Within DFT (r2SCAN), ordered Cs0.5Rb1.5KAs (P3m1, no. 156) (+1% uniaxial strain along [0001]) is found to have a theoretical band gap of 0.3 eV.